{"compound": "Hf6NiGa2", "space_group": "P-62m, No. 189", "system": "hafnium-site zirconium (14-fold site), doped with 16.7% zirconium", "method": "PBEsol", "density of states within about 0.4 eV of the Fermi level [states/eV per atom]": 0.957}
{"compound": "Pd6CuSn2", "space_group": "P42/mnm, No. 136", "system": "palladium-site indium (13-fold site), 1 out of 24", "method": "r2SCAN", "density of states within about 0.4 eV of the Fermi level [states/eV per atom]": 0.391}
{"compound": "Au3Cu", "space_group": "Pm-3m", "system": "Bi substituting for Au, 1 in 24", "method": "optB86b-vdW", "remark": "doubtful", "density of states within about 0.4 eV of the Fermi level [states/eV per atom]": 0.320}
{"compound": "TaNb15", "space_group": "Cmmm, No. 65", "method": "r2SCAN", "density of states within about 0.4 eV of the Fermi level [states/eV per atom]": 1.381}
{"compound": "Hf2ZrIrAu2Al3", "space_group": "Amm2, No. 38", "system": "neutral zirconium monovacancy, 36-atom supercell", "method": "PBEsol", "density of states within about 0.4 eV of the Fermi level [states/eV per atom]": 0.590}
{"compound": "Sr2Cu4GeP3", "space_group": "P-4m2", "system": "neutral Ge interstitial, 40-atom cell", "method": "r2SCAN", "density of states within about 0.4 eV of the Fermi level [states/eV per atom]": 0.281}
{"compound": "TaNb2N3", "space_group": "P-3m1", "system": "O substituting for N (site 4 of 4), 1 in 24", "method": "PBEsol", "density of states within about 0.4 eV of the Fermi level [states/eV per atom]": 0.190}
{"compound": "Ba2MgAl7", "space_group": "P-4m2, No. 115", "system": "magnesium-site lead, 1 out of 4", "method": "SG4", "density of states within about 0.4 eV of the Fermi level [states/eV per atom]": 0.302}
{"compound": "V3Se3S", "space_group": "Cm", "method": "PBEsol", "remark": "doubtful: it relaxed to a cell whose proportions differ from the given one's by over 8%", "density of states within about 0.4 eV of the Fermi level [states/eV per atom]": 0.584, "spin polarisation near the Fermi level [%]": 14.23, "largest spin moment on one atom [μB]": 1.389, "energy of mixing from V3Se4 and V3S4 in the C2/m structure [meV/atom]": -14.04}
{"compound": "Zr4TiO5", "space_group": "C2/m, No. 12", "method": "r2SCAN", "remark": "doubtful: the average over energy may be far from the value at the Fermi level itself, and can even change the other way", "density of states within about 0.4 eV of the Fermi level [states/eV per atom]": 0.305}
{"compound": "L12 FePt3", "space_group": "Pm-3m", "system": "Rh substituting for Pt, 1 in 24", "method": "r2SCAN", "remark": "not the ground state", "density of states within about 0.4 eV of the Fermi level [states/eV per atom]": 0.755, "spin polarisation near the Fermi level [%]": -24.00, "net spin moment of the cell [μB]": 38.62, "largest spin moment on one atom [μB]": 3.576}
{"compound": "Cd4HgO5", "space_group": "C2/m, No. 12", "method": "v2-sregTM", "density of states within about 0.4 eV of the Fermi level [states/eV per atom]": 0.338}